crystal	space group	theory	result
Nb3AlC2	P63/mmc	r²SCAN, quasi-harmonic to first order	r2SCAN-calculated average linear thermal expansivity at T = 300 K 6.2 ppm/°C; mean linear CTE (300–1000 K, r2SCAN) 7.4 ppm/°C; r2SCAN-calculated mean Grüneisen constant at 300 K 1.60; r2SCAN thermal pressure coefficient at 300 K 3.85 MPa/K; coefficient of thermal expansion α_a in the a direction at 300 K calculated with r2SCAN 6.9 ppm/°C; axial thermal expansivity along b at T = 300 K from r²SCAN 6.9 ppm/°C
B2 TiFe	-	r²SCAN, quasi-harmonic to first order	r2SCAN-calculated average linear thermal expansivity at T = 300 K 6.6 ppm/°C; mean linear CTE (300–1000 K, r2SCAN) 7.1 ppm/°C; r2SCAN-calculated mean Grüneisen constant at 300 K 1.38; r2SCAN thermal pressure coefficient at 300 K 3.99 MPa/K
monoclinic SrBiO₃	-	r²SCAN, quasi-harmonic to first order	r2SCAN-calculated average linear thermal expansivity at T = 300 K 11.0 ppm/°C; mean linear CTE (300–1000 K, r2SCAN) 12.1 ppm/°C; r2SCAN-calculated mean Grüneisen constant at 300 K 1.70; r2SCAN thermal pressure coefficient at 300 K 3.93 MPa/K
Na6Ag7	R-3m	r²SCAN, quasi-harmonic to first order	r2SCAN-calculated average linear thermal expansivity at T = 300 K 27.7 ppm/°C; r2SCAN-calculated mean Grüneisen constant at 300 K 1.53; r2SCAN thermal pressure coefficient at 300 K 2.81 MPa/K; coefficient of thermal expansion α_a in the a direction at 300 K calculated with r2SCAN 22.4 ppm/°C; axial thermal expansivity along b at T = 300 K from r²SCAN 22.4 ppm/°C; coefficient of linear thermal expansion parallel to c at 300 K from DFT with the r2SCAN functional 38.4 ppm/°C